First-principles data

tetragonal AuMg4Pt in P4/mmm, tetragonal by r²SCAN -> nearest neighbours (Mg–Pt) 2.70 Å, nearest neighbours (Mg–Au) 2.77 Å
UNp3N4 in I4/mmm by r²SCAN -> nearest neighbours (U–N) 2.40 Å, nearest neighbours (Np–N) 2.46 Å